Crystal & Case & Theory & Remark & Core-level Ru 3d5/2 binding energy (from the Fermi level, calibrated to one measured line) [eV] & Core-level Ru 3d5/2 binding-energy shift (relative to the substrate's own line) [eV] & Initial-state part of the Ru 3d5/2 shift (relative to the substrate's own line) [eV] & Final-state (screening) part of the Ru 3d5/2 shift (relative to the substrate's own line) [eV] \\
\hline
O(2×2)/Ru(0001) surface with hcp-site O at 1/4 ML coverage & surface Ru atom (bonded to H and 9 Ru; 1.2 Å below the adsorbate-free surface's top heavy atom) beside the adsorbed product of the step H2O → OH* + H* (H2O dissociates at a bond to H), surface concentration Γ = 0.99 nm⁻² & r2SCAN ΔSCF on r2SCAN+rVV10 geometries & the product may have lower forms & 279.53 & -0.47 & -0.39 & -0.08 \\